Computed values

Task: estimate the DD-PBE0 result for vanadium on the niobium site in NbGaF<sub>6</sub> (No. 148) (1 of 4 replaced) (remark: doubtful).
Answer: theoretical largest gap near E<sub>F</sub> 4.383 eV

Q: What does PBEsol give for Vac<sub>Li</sub>[0] (site 2 of 2) in Li<sub>2</sub>AgMnCl<sub>6</sub> (No. 1) (30-site supercell)?
A: The total spin moment m<sub>s</sub> of the cell is 11 μ_B and the maximum site-projected spin moment is 3.554 μ_B.

Q: What does vdW-DF2 give for the (11-20) facet of Cd<sub>2</sub>HgO<sub>3</sub> (No. 166) (film thickness 3.4 Å)?
A: The ionization potential (IP) is 5.48 eV.

Q: What does HSE12s give for the (110) facet of ordered Ta<sub>0.1</sub>Nb<sub>0.9</sub> (No. 123) (film thickness 6.9 Å) (remark: doubtful: it includes the strain energy of another functional's geometry)?
A: The surface formation energy is 2.36 J m⁻².

Q: What does r2SCAN give for a neutral Co vacancy (site 1 of 2) in RuCo2CuAl4 (P4/mmm) (32-atom cell, from the pure elements)?
A: The E<sub>f</sub> is 0.80 eV.

Task: estimate the LDA result for Mn<sub>3</sub>Pt<sub>12</sub>Ga (No. 123) (remark: doubtful: it includes the strain energy of another functional's geometry).
Answer: E<sub>form</sub> -0.29 eV/atom

Task: estimate the r2SCAN+rVV10 result for FePt2Ni (I-4m2).
Answer: magnetic moment per atom 1.19 μB per atom

Q: What does WC give for α-polonium?
A: The density of states within about 0.4 eV of the Fermi energy is 0.581 states/eV per atom, the modulus of rigidity (Hill average) is 11.71 GPa, the Hill Young's modulus E<sub>H</sub> is 32.69 GPa, the c<sub>11</sub> is 115.8 GPa, the c<sub>12</sub> is 20.87 GPa and the c<sub>44</sub> is 2.00 GPa.

Q: What does HSE06+D3(BJ) give for a 2D form of titanium(III) chloride (TiCl<sub>3</sub>) (No. 15) (1-layer)?
A: The maximum site-projected spin moment is 0.878 μ_B.

Q: What does optB86b-vdW give for the (100) surface of YB (Cmcm) (8.8 Å film)?
A: The density of states within about 0.2 eV of the Fermi energy is 0.698 states/eV per atom.

Task: estimate the WC result for elemental selenium (Se) (No. 221).
Answer: density of states within about 0.2 eV of the Fermi energy 0.486 states/eV per atom and average electron speed at the Fermi level 16.18 10⁵ m/s

Task: estimate the LDA result for the (110) facet of BaSrPdAg (No. 216) (film thickness 16.2 Å).
Answer: theoretical E<sub>gap</sub> 0.00 eV